Calculated properties

amorphous MgSiO3, reaction Si-O + H2 → Si-H + H-O of one molecule with one Si-O bond, at one 1.56 Å bond picked for a low transition state, with the attacked Si bonded to 4 O, and the leaving O to 1 Si and 1 Mg at an angle of 144° to the bond / transition-state theory on r2SCAN+rVV10 (remark: not checked against measurements; a learned potential made the glass; the search is unsure in glasses with a metal; the attacked bond doesn't fully break; no tunnelling or back reaction) / log₁₀ k_eff (effective rate per bond in s⁻¹, equilibrium with 1 bar gas, 400 °C) -6.0 / log₁₀ k_eff (effective rate per bond in s⁻¹, equilibrium with 1 bar gas, 900 °C) -0.6
non-crystalline silicon oxycarbide containing 9 atom % C but no H (simulation cell Si42C10O64), reaction Si-O + CH3OH → Si-OCH3 + H-O of one molecule with one Si-O bond, for one 1.67 Å Si–O bond chosen for its low-energy transition state, attacked Si coordinated by 4 O, leaving O by 2 Si, Si–O–Si angle 158° / transition-state theory on r2SCAN+rVV10 (remark: not checked against measurements; the glass is a bond-switching model; other bonds change too; may be several orders of magnitude too high; no tunnelling or back reaction) / log₁₀ k_eff (effective rate per bond in s⁻¹, equilibrium with 1 bar gas, 25 °C) 2.8
non-crystalline GeSe, reaction Ge-Se + H2O → Ge-OH + H-Se of one molecule with one Ge-Se bond, one typical site, bond length 2.37 Å, attacked Ge bound to 2 Se and 2 Ge, leaving Se bound to 2 Ge with a bond angle of 107° / transition-state theory on r2SCAN+rVV10 (remark: not checked against measurements; a learned potential made the glass; other bonds change too; may be several orders of magnitude too high; the highest of 2 saddles; no tunnelling or back reaction) / log₁₀ k_eff (effective rate per bond in s⁻¹, equilibrium with 1 bar gas, 25 °C) -20.3